Computed values

Q: What does HSE06 ΔSCF on r²SCAN+rVV10 geometries give for a surface O atom (bonded to H and Si, and to Hf of the adsorbate; level with the adsorbate-free surface's top heavy atom) beside the adsorbed product of the step O-HfCl3* + H2O → O-HfCl2(OH)* + HCl (earlier: HfCl4 binds at O-H and loses Cl as HCl) on α-cristobalite SiO2(101) with 4.9 Q³ silanols/nm² (adsorbed at an areal density of 0.61/nm²) (remark: its lab check passed, but had no case like this; the product may have lower forms)?
A: The core-level O 1s binding energy (from the vacuum level of the adsorbate-free surface, calibrated to one measured line) is 539.79 eV and the core-level O 1s binding-energy shift (relative to the substrate's own line) is 1.84 eV.

Q: What does r²SCAN ΔSCF on r²SCAN+rVV10 geometries give for a surface O atom (bonded to 2 Al, and to Si of the adsorbate; 0.3 Å above the adsorbate-free surface's top heavy atom) beside reacted SiH3(NEt2) (split into C4H12NSi (on Al and O) and H (on Al)) on bare α-Al2O3 (0001) substrate (adsorbed at an areal density of 0.73/nm²) (remark: its lab check passed, but had no case like this; other products may be lower)?
A: The core-level O 1s binding energy (from the vacuum level of the adsorbate-free surface, calibrated to one measured line) is 536.91 eV, the core-level O 1s binding-energy shift (relative to the substrate's own line) is 1.57 eV, the initial-state part of the O 1s shift (relative to the substrate's own line) is 1.49 eV and the final-state (screening) part of the O 1s shift (relative to the substrate's own line) is 0.08 eV.

Q: What does r²SCAN ΔSCF on r²SCAN+rVV10 geometries give for a surface O atom (bonded to 2 Hf, and to C of the adsorbate; 0.7 Å below the adsorbate-free surface's top heavy atom) beside intact adsorbed W(CO)6 on hydroxylated monoclinic HfO2(-111), with 2.3 terminal OH and 2.3 bridging OH per nm² (coverage 0.76 per nm²) (remark: its lab check passed, but had no case like this; a bond of the surface opens)?
A: The core-level O 1s binding energy (from the vacuum level of the adsorbate-free surface, calibrated to one measured line) is 536.71 eV, the core-level O 1s binding-energy shift (relative to the substrate's own line) is 1.51 eV, the initial-state part of the O 1s shift (relative to the substrate's own line) is 1.04 eV and the final-state (screening) part of the O 1s shift (relative to the substrate's own line) is 0.47 eV.

Task: estimate the HSE06 ΔSCF on r²SCAN+rVV10 geometries result for an O atom (bonded to Ru, and to In of the surface) of intact adsorbed RuO4 on bare amorphous InGaZnO4 (coverage 0.86 per nm²) (remark: its lab check passed, but had no case like this; one small patch, and a learned potential made the glass; less sure, as electrons probably drifted into a level that the hole pulls down).
Answer: core-level O 1s binding energy (from the vacuum level of the adsorbate-free surface, calibrated to one measured line) 536.67 eV and core-level O 1s binding-energy shift (relative to the substrate's own line) 0.62 eV

Q: What does r²SCAN ΔSCF on r²SCAN+rVV10 geometries give for an O atom (bonded to C, and to Ru of the surface; accepting an H bond from O) of intact adsorbed acetylacetone (enol) on (2×2)-O/Ru(0001) (0.25 ML, hcp hollow) (adsorbed at an areal density of 0.99/nm²) (remark: its lab check passed, but had no case like this)?
A: The core-level O 1s binding energy (from the Fermi level, calibrated to one measured line) is 531.51 eV.